Simulation summary

Task: estimate the r2SCAN result for a Zn atom (bonded to 5 O and 1 H; to 5 O without the defect; 2.04 Å from the defect) at interstitial H (charge -1; as H on metal; nearest metals Zn at 1.6 Å, Zn at 2.0 Å, Zn at 2.6 Å, Ga at 3.1 Å and Ga at 3.2 Å) in InGaZnO4 (amorphous, low density, 5.53 g/cm³) (remark: not checked against measurements; a learned potential made the glass; usually not the lowest form at this charge; without the cell's charged background, about 0.2 eV higher per unit of positive charge; with the core hole its sign may differ).
Answer: initial-state Zn 1s binding-energy shift (relative to its element's mean in the defect-free film) -0.78 eV and initial-state Zn 1s binding-energy shift (relative to the same atom without the defect) -0.23 eV

Task: estimate the r2SCAN result for a Zn atom (neighbours O at 1.97, 2.03, 2.07 and 2.19 Å; H at 1.86 Å; nearest metal Zn at 2.96 Å; 1.79 Å from the defect) at an O vacancy holding one H (charge +1; as H on metal; the missing O was bonded to 2 In and 2 Zn; nearest metals Zn at 1.8 Å, In at 2.2 Å, Zn at 2.6 Å, In at 3.1 Å and Ga at 3.1 Å) in amorphous In-Ga-Zn oxide (In:Ga:Zn = 3:1:1) (remark: not checked against measurements; a learned potential made the glass; without the cell's charged background, about 0.2 eV higher per unit of positive charge; with the core hole its sign may differ).
Answer: initial-state Zn 1s binding-energy shift (relative to its element's mean in the defect-free film) 0.33 eV and initial-state Zn 1s binding-energy shift (relative to the same atom without the defect) 0.73 eV

Q: What does r2SCAN give for a Zn atom (with a share of the trapped electrons; neighbours O at 1.92, 1.96 and 2.33 Å; nearest metal In at 2.61 Å; 2.41 Å from the defect) at interstitial H (charge -1; as a hydroxyl; nearest metals Zn at 2.4 Å, In at 2.7 Å, In at 2.8 Å, Ga at 2.9 Å and In at 3.1 Å) in non-crystalline In–Ga–Zn oxide with [In]:[Ga]:[Zn] = 2:2:1 (remark: not checked against measurements; a learned potential made the glass; metals trap two of the electrons, and in HSE06 such forms are almost never as stable as charge +1; without the cell's charged background, about 0.2 eV higher per unit of positive charge; with the core hole its sign may differ)?
A: The initial-state Zn 1s binding-energy shift (relative to its element's mean in the defect-free film) is 0.42 eV and the initial-state Zn 1s binding-energy shift (relative to the same atom without the defect) is 0.67 eV.

Task: estimate the r2SCAN result for a Zn atom (with a share of the trapped electrons; neighbours O at 2.03, 2.03 and 2.05 Å; nearest metal Zn at 2.49 Å; 2.82 Å from the defect) at an O vacancy holding one H (charge -1; as H on metal; the missing O was bonded to 1 In and 2 Zn; nearest metals Zn at 1.8 Å, In at 2.1 Å, Zn at 2.8 Å, Zn at 2.8 Å and Zn at 3.0 Å) in non-crystalline In–Ga–Zn oxide with [In]:[Ga]:[Zn] = 1:3:6 (remark: not checked against measurements; a learned potential made the glass; it may ionize in a larger cell; metals trap two of the electrons, and in HSE06 such forms are almost never as stable as charge +1; without the cell's charged background, about 0.2 eV higher per unit of positive charge; with the core hole its sign may differ).
Answer: initial-state Zn 1s binding-energy shift (relative to its element's mean in the defect-free film) 0.54 eV and initial-state Zn 1s binding-energy shift (relative to the same atom without the defect) 0.60 eV

Q: What does r2SCAN give for a Zn atom (bonded to 4 O; 2.81 Å from the defect) at an O vacancy (charge +2; the missing O was bonded to 4 Zn; nearest metals Zn at 2.4 Å, Zn at 2.5 Å, Zn at 2.5 Å, Zn at 2.6 Å and Zn at 2.8 Å) in amorphous In-Zn mixed oxide with a molar In-to-Zn ratio of 1:3 (remark: not checked against measurements; a learned potential made the glass; without the cell's charged background, about 0.2 eV higher per unit of positive charge; with the core hole its sign may differ)?
A: The initial-state Zn 1s binding-energy shift (relative to its element's mean in the defect-free film) is 0.36 eV and the initial-state Zn 1s binding-energy shift (relative to the same atom without the defect) is 0.17 eV.

Q: What does r2SCAN give for a Zn atom (bonded to 4 O; 3.43 Å from the defect) at an O vacancy holding one H (charge -1; as H on metal; the missing O was bonded to 1 In, 1 Ga and 1 Zn; nearest metals Ga at 1.8 Å, Zn at 2.0 Å, In at 2.5 Å, Zn at 3.0 Å and Zn at 3.3 Å) in non-crystalline In–Ga–Zn oxide with [In]:[Ga]:[Zn] = 2:1:2 (remark: not checked against measurements; a learned potential made the glass; it may ionize in a larger cell; metals trap two of the electrons, and in HSE06 such forms are almost never as stable as charge +1; includes a lasting rearrangement of the glass; without the cell's charged background, about 0.2 eV higher per unit of positive charge; with the core hole its sign may differ)?
A: The initial-state Zn 1s binding-energy shift (relative to its element's mean in the defect-free film) is 0.62 eV and the initial-state Zn 1s binding-energy shift (relative to the same atom without the defect) is 0.58 eV.

Task: estimate the r2SCAN result for a Zn atom (bonded to 4 O; 2.69 Å from the defect) at interstitial H (charge -1; as a hydroxyl; nearest metals In at 2.5 Å, Zn at 2.5 Å, In at 2.6 Å, In at 2.6 Å and Zn at 2.7 Å) in amorphous In-Ga-Zn oxide (In:Ga:Zn = 2:1:1) (remark: not checked against measurements; a learned potential made the glass; metals trap two of the electrons, and in HSE06 such forms are almost never as stable as charge +1; without the cell's charged background, about 0.2 eV higher per unit of positive charge; with the core hole its sign may differ).
Answer: initial-state Zn 1s binding-energy shift (relative to its element's mean in the defect-free film) 0.56 eV and initial-state Zn 1s binding-energy shift (relative to the same atom without the defect) 0.15 eV

Q: What does r2SCAN give for a Zn atom (bonded to 4 O; 3.83 Å from the defect) at interstitial H (charge +1; as a hydroxyl; nearest metals In at 2.7 Å, In at 2.8 Å, In at 2.9 Å, In at 3.0 Å and In at 3.1 Å) in non-crystalline In–Ga–Zn oxide with [In]:[Ga]:[Zn] = 4:1:1 (remark: not checked against measurements; a learned potential made the glass; includes a lasting rearrangement of the glass; without the cell's charged background, about 0.2 eV higher per unit of positive charge; with the core hole its sign may differ)?
A: The initial-state Zn 1s binding-energy shift (relative to its element's mean in the defect-free film) is -0.31 eV and the initial-state Zn 1s binding-energy shift (relative to the same atom without the defect) is -0.03 eV.